Calculated properties

We ran DFT-r2SCAN on Ni7PdSi8 (space group P-1) (T = 300 K) and found that its 50% thermal conductivity accumulation frequency at 100 nm grain size is 77 cm-1 and its 90% thermal conductivity accumulation frequency at 100 nm grain size is 140 cm-1.
When Ca2Ag3TaO6 (space group C2/m) is calculated with DFT-r2SCAN, the root-mean-square displacement of Ag along one axis at 298 K is 0.130 Å, the root-mean-square displacement of Ca along one axis at 298 K is 0.093 Å, the root-mean-square displacement of Ta along one axis at 298 K is 0.071 Å and the root-mean-square displacement of O along one axis at 298 K is 0.089 Å.
When AuAlCr4S8 (space group F-43m) is calculated with DFT-r2SCAN, the average on-site harmonic force constant for gold is 64 N/m, the average on-site harmonic force constant for aluminum is 168 N/m, the average on-site harmonic force constant for chromium is 190 N/m and the average on-site harmonic force constant for sulfur is 161 N/m.
We ran r2SCAN + spin-orbit coupling on electrons in GeF2 (space group Pnma) and found that its largest ratio of power factor to scattering time at room temperature is 9.1 ×10¹⁰ W/(m K² s), its largest ratio of power factor to scattering time at 600 K is 24 ×10¹⁰ W/(m K² s) and its largest ratio of power factor to scattering time at 900 K is 41 ×10¹⁰ W/(m K² s).